Simulation summary

formula & space group & method & remark & max. Γ phonon freq. (computed cell) [1/cm] \\
\hline
Al$_8$PtNi$_3$ & Pm$\bar{3}$m & HSE & doubtful & 371.3 \\